Calculated properties

formula	space group	theory	remark	formation energy referenced to the Cmmm phases of Mn2AlB2 and V2AlB2 [meV atom⁻¹]
MnV3Al2B4	No. 8	DFT (LDA)	doubtful: it includes the strain energy of another functional's geometry	-15.29
MnVAlB2	No. 12	DFT (LDA)	doubtful: it includes the strain energy of another functional's geometry	-30.02